Task: estimate the HSE06 on r2SCAN geometries result for the metal atom (of those within 4 Å) whose 1s level changes most at an O vacancy (charge +2) in a-InGaZnO₄ model prepared by cooling at 3 K/ps (remark: such values missed their lab check, which had only other elements; a learned potential made the glass; some sites include a lasting rearrangement of the glass).
Answer: mean abs(C_Q) of ¹¹⁵In over 11 sites where the atom is In 275 MHz, min abs(C_Q) for ¹¹⁵In over 11 sites where that atom is In 101 MHz, largest ¹¹⁵In NMR quadrupolar coupling magnitude C_Q among 11 sites where the atom in question is indium 502 MHz, 1σ width of the distribution of indium-115 quadrupolar coupling (C_Q) magnitudes over 11 In sites 117 MHz, mean magnitude of the ¹¹⁵In quadrupolar coupling constant C_Q over the 3 sites coordinated by 4 O 268 MHz and mean magnitude of the ¹¹⁵In quadrupolar coupling constant C_Q over the 6 sites coordinated by 5 O 274 MHz